Simulation summary

[GGA-PBEsol] Co₃Ta, (0001)-cut slab, ca. 10 Å thick: average DOS within approximately ±0.2 eV of the Fermi level = 0.914 states/eV per atom, spin polarisation near the Fermi level = -56.64 %, maximum local spin moment = 1.075 Bohr magnetons
[HSE] rhombohedral Al₇AsSb₆ in R3m, V_Al⁰ (site 2 of 7), supercell size: 42 atoms (remark: doubtful: the moment doesn't fit the electron count, so bands are partly filled on this k-mesh): net spin magnetization integrated over the cell = 1.5 Bohr magnetons, maximum local spin moment = 0.305 Bohr magnetons